Relaxed structures from a DFT study of S on As's site at the As core of the 30° Shockley partial in AlAs (F-43m)

They can include metastable forms and reference structures, such as a clean host or a free molecule. Learned potentials proposed many of the starting structures, and made any amorphous part.

The defect in the dipole's cell (Al288As287S, charge -1), relaxed in r2SCAN:
576
Lattice="21.4726 -19.6914 0.9582 20.3661 19.6914 -0.876 0 0 16.0645" pbc="T T T"
As 12.515 9.415 -0.379
Al 14.851 10.228 -0.255
Al 28.789 10.281 -0.31
As 17.21 6.129 -0.208
As 24.195 6.144 -0.176
Al 19.535 6.947 -0.174
Al 26.507 6.968 -0.231
As 19.517 9.408 -0.186
As 26.483 9.433 -0.232
Al 21.839 10.23 -0.18
As 14.879 12.692 -0.228
Al 17.212 13.509 -0.151
Al 24.168 13.518 -0.171
Al 24.259 3.684 -0.122
As 21.851 12.69 -0.142
As 17.277 15.968 -0.06
As 24.214 15.976 -0.092
Al 15.091 0.385 0.039
Al 19.612 16.805 -0.035
As 12.774 -0.442 0.107
Al 26.907 -2.862 0.22
Al 12.937 -2.875 0.26
As 29.343 -6.955 0.38
As 31.692 -3.599 0.369
Al 10.709 -6.138 0.469
Al 31.672 -6.085 0.472
S 10.674 -3.706 0.463
As 8.41 -6.947 0.6
Al 6.159 -2.868 0.724
Al 34.046 -2.821 0.828
As 6.325 -0.415 0.859
Al 4.036 0.423 0.949
As 41.257 -0.424 1.079
Al 38.965 0.411 1.138
As 34.207 -0.376 1.229
As 4.251 2.88 1.207
Al 6.611 3.677 1.274
As 6.659 6.145 1.369
Al 34.543 3.75 1.478
As 34.585 6.2 1.512
Al 9.005 6.928 1.546
As 32.234 3.024 1.634
Al 11.348 10.262 1.606
As 11.406 2.796 1.665
As 13.698 6.121 1.707
Al 29.955 7.02 1.656
As 29.938 9.469 1.677
Al 13.732 3.651 1.785
Al 27.723 3.688 1.826
As 20.708 6.133 1.84
As 27.664 6.152 1.769
Al 16.029 6.944 1.787
Al 23.025 6.952 1.831
As 16.022 9.408 1.764
As 22.998 9.41 1.824
Al 18.35 10.227 1.819
Al 25.313 10.229 1.787
As 25.308 12.684 1.825
As 30.078 -0.43 1.916
As 18.454 2.859 1.885
As 25.421 2.862 1.89
Al 20.771 3.675 1.898
As 18.371 12.689 1.857
Al 20.695 13.514 1.875
Al 23.078 16.816 1.939
As 23.257 -0.421 2.031
Al 18.594 0.404 2.024
Al 25.562 0.404 2
As 20.754 15.974 1.962
As 16.291 -0.417 2.052
Al 11.608 0.365 2.131
As 18.755 -16.817 2.211
Al 21.073 -15.988 2.174
As 21.144 -13.527 2.249
Al 21.142 -6.149 2.246
As 21.077 -3.692 2.172
Al 16.399 -2.868 2.176
Al 23.395 -2.876 2.178
Al 16.529 -12.691 2.308
Al 23.469 -12.707 2.258
As 16.534 -10.235 2.33
As 23.493 -10.246 2.282
Al 18.849 -9.422 2.284
Al 25.823 -9.435 2.324
As 18.825 -6.965 2.262
As 25.814 -6.973 2.293
Al 14.183 -6.157 2.332
As 14.08 -3.704 2.263
As 28.098 -3.691 2.268
Al 30.42 -2.832 2.305
Al 32.208 0.67 2.301
Al 11.883 -9.416 2.435
Al 28.142 -6.15 2.364
As 30.498 -10.28 2.464
As 11.865 -6.947 2.453
As 32.841 -6.948 2.512
Al 7.248 -6.186 2.643
Al 9.537 -2.865 2.625
Al 35.185 -6.16 2.728
As 7.269 -3.746 2.697
As 35.241 -3.698 2.817
Al 37.596 -2.887 2.914
Al 7.471 0.408 2.907
As 2.868 -0.411 2.952
Al 0.569 0.417 3.021
As 9.633 -0.547 3.122
As 37.809 -0.432 3.123
Al 35.51 0.371 3.22
As 7.773 2.85 3.295
As 35.662 2.854 3.445
Al 33.427 7.012 3.53
Al 10.155 3.577 3.604
As 10.174 6.07 3.588
As 12.513 9.411 3.638
Al 31.141 3.829 3.674
As 31.101 6.265 3.661
Al 12.502 6.93 3.69
Al 28.776 10.243 3.709
As 14.952 2.847 3.824
As 28.887 2.862 3.822
As 17.214 6.134 3.808
As 24.19 6.135 3.837
Al 19.538 6.95 3.842
Al 26.501 6.958 3.783
As 19.518 9.409 3.829
As 26.47 9.414 3.784
Al 14.846 10.229 3.761
Al 21.839 10.229 3.836
As 14.871 12.697 3.79
Al 24.165 13.516 3.849
As 21.946 2.857 3.914
Al 17.271 3.676 3.876
Al 24.253 3.677 3.891
As 21.849 12.689 3.874
Al 17.206 13.511 3.867
As 24.215 15.976 3.926
As 19.785 -0.418 4.033
As 26.69 -0.421 4.04
Al 22.086 0.4 4.023
Al 28.992 0.383 3.96
As 17.264 15.972 3.964
Al 19.598 16.807 3.983
Al 15.159 0.396 4.075
As 22.223 -16.811 4.173
Al 17.598 -15.997 4.233
Al 24.559 -15.989 4.18
As 17.583 -3.694 4.184
As 24.575 -3.698 4.207
Al 19.896 -2.873 4.162
Al 26.897 -2.87 4.243
As 12.878 -0.432 4.151
As 17.669 -13.531 4.3
As 24.629 -13.525 4.265
Al 19.985 -12.708 4.264
Al 26.967 -12.716 4.329
As 20.004 -10.246 4.289
As 26.997 -10.246 4.346
Al 15.373 -9.424 4.343
Al 22.325 -9.428 4.286
As 15.35 -6.971 4.327
As 22.309 -6.969 4.262
Al 24.634 -6.156 4.287
Al 17.658 -6.148 4.266
Al 12.977 -2.876 4.309
As 13.059 -10.23 4.419
Al 29.333 -9.429 4.449
As 29.345 -6.95 4.396
As 31.705 -3.59 4.381
Al 10.723 -6.219 4.521
Al 31.675 -6.081 4.486
As 10.717 -3.788 4.537
As 8.404 -7.003 4.624
Al 6.163 -2.868 4.751
Al 34.082 -2.852 4.83
As 6.286 -0.408 4.908
Al 32.275 0.67 4.89
Al 4.005 0.423 4.994
As 41.224 -0.42 5.091
Al 38.923 0.411 5.165
As 4.24 2.881 5.232
As 34.41 -0.442 5.262
Al 6.597 3.683 5.295
As 6.654 6.148 5.391
Al 34.564 3.756 5.472
As 34.59 6.206 5.519
Al 9.002 6.928 5.561
Al 11.346 10.262 5.621
As 11.388 2.765 5.681
As 32.275 3.002 5.653
As 13.691 6.107 5.722
Al 29.948 7.014 5.69
As 29.938 9.455 5.703
Al 13.728 3.633 5.796
Al 27.712 3.685 5.816
As 27.657 6.146 5.784
Al 16.024 6.937 5.801
Al 23.027 6.949 5.846
As 16.018 9.402 5.778
As 22.994 9.405 5.84
Al 18.347 10.222 5.834
Al 25.308 10.219 5.804
As 25.299 12.672 5.843
As 18.469 2.863 5.898
As 25.411 2.858 5.903
Al 20.782 3.678 5.914
As 20.711 6.135 5.855
As 18.367 12.683 5.871
Al 20.691 13.509 5.89
As 30.271 -0.364 5.96
Al 18.651 0.41 6.039
Al 25.529 0.401 6.028
As 20.745 15.969 5.974
Al 23.065 16.811 5.954
As 16.372 -0.425 6.062
As 23.233 -0.425 6.054
Al 11.622 0.334 6.15
As 18.742 -16.816 6.229
Al 21.064 -15.988 6.191
As 21.07 -3.693 6.185
Al 16.451 -2.879 6.205
Al 23.388 -2.879 6.193
As 21.139 -13.525 6.265
Al 16.532 -12.687 6.32
Al 23.465 -12.704 6.274
As 16.532 -10.233 6.344
As 23.492 -10.241 6.298
Al 18.846 -9.42 6.299
Al 25.824 -9.429 6.345
As 18.821 -6.963 6.277
As 25.82 -6.964 6.311
Al 14.197 -6.177 6.349
Al 21.137 -6.149 6.261
As 14.163 -3.726 6.283
As 28.121 -3.669 6.281
Al 30.449 -2.795 6.317
Al 28.151 -6.135 6.379
As 30.496 -10.281 6.481
Al 11.904 -9.483 6.46
As 11.911 -7.052 6.47
As 32.837 -6.947 6.528
Al 9.557 -3.018 6.612
Al 7.241 -6.206 6.651
As 7.242 -3.764 6.732
Al 35.18 -6.16 6.753
As 35.226 -3.697 6.858
Al 37.578 -2.879 6.94
As 2.821 -0.416 6.97
Al 0.54 0.421 7.028
Al 7.35 0.417 6.99
As 9.538 -0.619 7.23
As 37.757 -0.418 7.17
Al 35.459 0.438 7.302
As 7.774 2.845 7.314
As 35.655 2.9 7.474
Al 10.167 3.581 7.623
As 10.173 6.071 7.602
Al 33.432 6.981 7.556
Al 31.117 3.757 7.667
As 31.111 6.206 7.67
Al 12.504 6.932 7.703
As 12.512 9.412 7.652
Al 28.771 10.241 7.723
As 14.966 2.852 7.832
As 28.85 2.882 7.83
As 17.217 6.138 7.822
Al 26.499 6.949 7.802
As 19.516 9.41 7.846
As 26.468 9.405 7.801
Al 14.848 10.225 7.776
As 14.875 12.69 7.804
Al 29.023 0.432 7.913
As 21.951 2.858 7.934
Al 17.283 3.681 7.886
Al 24.259 3.677 7.91
As 24.189 6.134 7.856
Al 19.541 6.951 7.857
Al 21.836 10.227 7.853
As 21.841 12.685 7.891
Al 17.208 13.507 7.881
Al 24.156 13.508 7.864
As 24.187 15.964 7.945
As 26.721 -0.413 8.03
Al 15.224 0.405 8.047
As 17.271 15.967 7.973
Al 19.603 16.803 8
As 12.974 -0.462 8.086
As 19.793 -0.418 8.071
Al 22.089 0.402 8.055
As 22.214 -16.809 8.19
Al 24.549 -15.982 8.201
As 17.61 -3.698 8.221
As 24.577 -3.692 8.222
Al 19.913 -2.873 8.19
Al 17.601 -15.986 8.256
As 17.666 -13.521 8.32
As 24.624 -13.521 8.282
Al 19.983 -12.702 8.281
As 20.001 -10.24 8.306
Al 22.323 -9.424 8.303
As 22.308 -6.964 8.278
Al 17.663 -6.153 8.29
Al 24.634 -6.151 8.303
Al 13.014 -2.917 8.294
Al 26.903 -2.864 8.252
Al 26.965 -12.721 8.354
As 26.996 -10.251 8.366
Al 15.372 -9.435 8.366
As 15.356 -6.981 8.353
As 29.342 -6.953 8.413
As 31.691 -3.598 8.401
As 13.066 -10.265 8.458
Al 29.331 -9.432 8.465
Al 10.75 -6.305 8.497
Al 31.671 -6.084 8.504
As 10.781 -3.898 8.504
As 8.406 -7.01 8.634
Al 6.125 -2.883 8.765
Al 34.046 -2.82 8.86
As 6.168 -0.42 8.951
Al 3.92 0.437 9.016
As 41.232 -0.424 9.107
Al 38.948 0.413 9.167
As 34.209 -0.374 9.26
As 4.233 2.885 9.25
Al 6.607 3.658 9.328
As 6.656 6.13 9.414
Al 34.542 3.751 9.516
As 34.582 6.202 9.559
Al 9.002 6.923 9.581
Al 11.346 10.261 9.637
As 11.442 2.807 9.687
As 32.233 3.023 9.669
As 13.707 6.133 9.735
Al 29.953 7.005 9.69
As 29.94 9.449 9.709
As 9.601 -0.626 9.812
Al 13.762 3.669 9.806
As 27.661 6.142 9.803
Al 16.037 6.951 9.818
As 16.023 9.413 9.797
Al 25.311 10.226 9.816
As 18.465 2.864 9.915
As 25.418 2.858 9.925
Al 20.779 3.679 9.93
Al 27.721 3.681 9.86
As 20.711 6.136 9.872
Al 23.027 6.952 9.863
As 22.997 9.409 9.856
Al 18.351 10.228 9.853
As 18.367 12.689 9.89
As 25.309 12.681 9.853
Al 20.69 13.511 9.909
As 30.078 -0.429 9.95
Al 11.801 0.383 10.044
Al 25.561 0.402 10.037
As 20.743 15.969 9.998
Al 23.065 16.808 9.981
As 16.345 -0.42 10.088
As 23.256 -0.421 10.074
Al 18.631 0.41 10.064
As 18.746 -16.815 10.244
Al 21.063 -15.984 10.209
As 21.077 -3.691 10.215
Al 16.451 -2.874 10.223
Al 23.395 -2.876 10.215
As 21.138 -13.522 10.282
Al 16.526 -12.69 10.345
Al 23.463 -12.703 10.292
As 23.489 -10.242 10.315
Al 18.845 -9.421 10.321
As 18.824 -6.963 10.303
As 25.811 -6.971 10.327
Al 21.14 -6.148 10.282
As 14.163 -3.721 10.306
As 28.095 -3.69 10.301
Al 30.419 -2.832 10.337
Al 32.21 0.67 10.336
As 16.531 -10.234 10.37
Al 25.82 -9.433 10.362
Al 14.195 -6.174 10.366
Al 28.14 -6.149 10.397
As 30.496 -10.284 10.496
Al 11.905 -9.481 10.486
As 11.909 -7.048 10.499
As 32.84 -6.949 10.543
Al 9.592 -3.015 10.46
Al 7.25 -6.187 10.655
As 7.27 -3.741 10.731
Al 35.183 -6.161 10.76
As 35.238 -3.699 10.85
Al 37.593 -2.888 10.948
Al 7.525 0.355 10.895
As 2.785 -0.42 11.001
Al 0.512 0.422 11.062
As 37.807 -0.432 11.16
Al 35.509 0.37 11.256
As 7.829 2.797 11.321
As 35.659 2.854 11.482
Al 10.198 3.579 11.64
As 10.183 6.07 11.615
Al 33.428 7.014 11.587
Al 31.142 3.83 11.71
As 31.101 6.265 11.7
Al 12.51 6.936 11.72
As 12.515 9.415 11.669
Al 28.778 10.246 11.73
As 17.219 6.139 11.84
Al 26.501 6.959 11.815
As 26.471 9.415 11.814
Al 14.849 10.232 11.794
As 14.871 12.699 11.823
As 14.96 2.86 11.852
As 28.887 2.863 11.858
Al 17.28 3.68 11.905
Al 24.252 3.678 11.925
As 24.191 6.136 11.871
Al 19.542 6.952 11.874
As 19.521 9.412 11.862
Al 21.842 10.231 11.869
As 21.852 12.691 11.905
Al 17.206 13.511 11.902
Al 24.169 13.519 11.874
Al 28.993 0.383 11.996
As 21.944 2.858 11.95
As 17.262 15.971 11.999
As 24.231 15.976 11.959
Al 19.596 16.806 12.02
As 12.874 -0.433 12.12
As 19.779 -0.416 12.091
As 26.691 -0.421 12.077
Al 15.153 0.408 12.062
Al 22.082 0.402 12.068
As 22.211 -16.808 12.207
Al 24.549 -15.981 12.221
As 24.575 -3.697 12.244
Al 19.902 -2.871 12.212
Al 17.595 -15.996 12.269
As 17.667 -13.53 12.336
As 24.624 -13.52 12.299
Al 19.983 -12.707 12.299
As 20.002 -10.245 12.324
Al 22.324 -9.427 12.321
As 22.309 -6.967 12.298
Al 24.633 -6.154 12.322
Al 17.66 -6.146 12.311
As 17.591 -3.69 12.251
Al 12.984 -2.884 12.287
Al 26.898 -2.869 12.277
Al 26.967 -12.723 12.37
As 26.997 -10.252 12.38
Al 15.372 -9.421 12.389
As 15.35 -6.967 12.377
As 29.345 -6.952 12.428
As 31.704 -3.591 12.413
As 13.059 -10.228 12.498
Al 29.333 -9.432 12.481
Al 10.727 -6.217 12.485
Al 31.675 -6.082 12.518
As 10.727 -3.785 12.495
As 8.409 -7 12.64
Al 6.181 -2.857 12.779
Al 34.082 -2.853 12.864
As 6.265 -0.398 12.895
Al 32.277 0.669 12.925
Al 3.988 0.425 12.985
As 41.212 -0.421 13.146
Al 38.916 0.41 13.209
As 34.412 -0.445 13.298
As 4.251 2.878 13.254
Al 6.627 3.639 13.326
As 6.665 6.117 13.417
Al 34.564 3.755 13.512
As 34.593 6.205 13.566
Al 9.006 6.921 13.592
As 11.43 2.807 13.715
As 32.276 3.001 13.689
Al 29.95 7.03 13.724
As 29.936 9.477 13.735
Al 11.346 10.261 13.654
Al 13.747 3.663 13.828
Al 27.714 3.693 13.85
As 13.705 6.13 13.753
As 27.66 6.156 13.817
Al 16.034 6.949 13.834
As 16.025 9.411 13.811
Al 25.314 10.228 13.833
As 9.483 -0.591 13.9
As 18.456 2.861 13.935
As 25.413 2.863 13.937
Al 20.774 3.676 13.949
As 20.71 6.134 13.89
Al 23.027 6.951 13.88
As 23 9.41 13.873
Al 18.353 10.228 13.867
As 18.374 12.688 13.903
As 25.309 12.683 13.869
Al 20.698 13.514 13.922
As 30.274 -0.364 13.994
As 20.757 15.973 14.006
Al 23.081 16.814 13.981
As 16.288 -0.413 14.108
As 23.234 -0.423 14.093
Al 11.646 0.365 14.095
Al 18.595 0.406 14.08
Al 25.529 0.405 14.063
Al 21.061 -15.987 14.226
As 21.074 -3.692 14.23
Al 16.415 -2.864 14.249
Al 23.391 -2.877 14.231
As 18.74 -16.817 14.262
As 21.139 -13.525 14.299
Al 23.465 -12.704 14.309
As 23.494 -10.241 14.331
Al 18.849 -9.42 14.336
As 18.824 -6.963 14.317
As 25.822 -6.963 14.342
Al 21.14 -6.149 14.299
As 14.102 -3.699 14.327
As 28.123 -3.669 14.314
Al 16.534 -12.687 14.358
As 16.535 -10.231 14.385
Al 25.825 -9.428 14.375
Al 14.187 -6.152 14.385
Al 28.153 -6.135 14.412
Al 30.451 -2.796 14.35
As 30.497 -10.286 14.511
Al 11.885 -9.415 14.514
As 11.869 -6.946 14.521
Al 9.557 -2.889 14.477
As 32.837 -6.949 14.561
Al 7.247 -6.187 14.66
Al 35.18 -6.16 14.787
As 7.293 -3.749 14.766
As 35.227 -3.698 14.891
Al 7.538 0.379 14.928
Al 37.579 -2.88 14.975
As 2.859 -0.414 14.999
Al 0.568 0.418 15.066
As 37.758 -0.421 15.213
Al 35.461 0.434 15.34
As 7.809 2.823 15.35
As 35.66 2.893 15.508
As 10.18 6.078 15.634
Al 33.426 7.005 15.588
Al 10.178 3.589 15.654
Al 31.119 3.764 15.699
As 31.111 6.217 15.702
Al 12.508 6.936 15.738
Al 29.026 0.436 15.945
As 14.937 2.841 15.873
As 28.852 2.887 15.862
Al 17.263 3.667 15.924
As 21.949 2.86 15.967
As 19.768 -0.416 16.099
As 26.726 -0.412 16.061
Al 22.072 0.403 16.085
As 22.225 -16.81 16.217
Al 24.562 -15.988 16.225
Al 19.897 -2.871 16.223
Al 17.604 -15.989 16.29
As 24.63 -13.525 16.312
Al 19.987 -12.705 16.316
As 20.007 -10.244 16.339
Al 22.328 -9.426 16.336
As 22.313 -6.966 16.311
Al 24.638 -6.151 16.335
Al 17.657 -6.148 16.322
As 17.585 -3.692 16.254
As 24.583 -3.692 16.255
As 17.672 -13.525 16.353
Al 26.971 -12.724 16.372
As 26.998 -10.253 16.391
Al 15.371 -9.423 16.399
As 15.345 -6.967 16.386
As 13.056 -10.23 16.492
Al 29.333 -9.434 16.495
